## Li2SnWO6 (space group R3)
PBEsol+U results
computed minimum direct band gap: 2.747 eV

## yttrium oxytelluride (space group I4/mmm)
GGA-PBE results
computed electronic band gap: 1.0 eV

## TiMoN2 (space group P63/mmc), -3% biaxial strain in the (0001) plane
AM05 results
remark: without LO-TO splitting
top zone-centre optical mode: 657 cm⁻¹

## CoAg2Cu (space group Pmm2), at 3 GPa
GGA-PBEsol results
volume: 14 A^3/atom

## Ge5Si (space group P3m1), +2.25% biaxial strain in the (11-20) plane
GGA-PBE results
strain perpendicular to the (11-20) plane: -0.836 %

## manganese gallium nitride (space group Pm-3m)
rSCAN results
computed electronic band gap: 0.0 eV

## BiSb5Se9, sheet, +2.4% uniaxial strain in its plane, at right angles to a shortest lattice vector, other dimensions held
GGA-PBEsol results
CBM depth below vacuum: 5.1 eV

## ReO3-type aluminum trifluoride
LDA results
remark: doubtful
lowest optical-branch frequency at the BZ center (negative for an imaginary mode): 248.3 cm⁻¹

## Mg2CdCaSe4 (space group Cm), (001) biaxial strain, ε = +1%
GLLB-SC results
effective mass of electrons: 0.24 m0

## Co3NiSi8 (space group R-3m), (10-10) biaxial strain, ε = +2%
PET-OMat-S (machine-learned potential) results
strain energy per atom: 7.306 meV/atom
mean biaxial stress (tension positive): 4.283 GPa

## SnSSe, 2D sheet
r²SCAN results
computed electronic band gap: 0.5 eV

## Mg6ZnO7 (space group R-3m), uniaxially strained by +1% along [11-20]
rigid-ion Morse (force field) results
volume: 10 A^3/atom

## ScMn6Sn6 (space group P6/mmm), ferromagnetic configuration
r²SCAN results
magnetization M: 1.0 μ_B/atom

## GaAl6N7 (space group R3m), (0001) biaxial strain, ε = +1.5%
GGA-PBEsol results
a: 3.154 angstrom
unit-cell edge length c: 52.98 angstrom
density ρ: 3.597 g/cc
average nearest-neighbor distance: 1.903 angstrom
d_min(Ga–first shell): 1.941 angstrom
d_max from Ga to its first coordination shell: 1.959 angstrom

## Al4PSb3 (space group Pmm2), (001) biaxial strain, ε = +2%
revPBE+D3 results
computed electronic band gap: 0.7 eV

## Zn2STe (space group P3m1)
Stillinger-Weber (force field) results
volume: 24 A^3/atom